First-principles data

| crystal | symmetry | method | remark | ΔH_mix relative to La5LiS8 (I-4) and Y5LiS8 (I-4) [meV/atom] |
|---|---|---|---|---|
| LaY4LiS8 | I-4 | MACE-MPA-0 (machine-learned potential) | doubtful: the cell and its end members may not have kept one structure | 10.02 |